First-principles data

crystal; space group; theory; theoretical difference between the lowest direct gap and the fundamental band gap in mBJ [eV]
Cd2SCl2; I-42d; mBJ; 0.00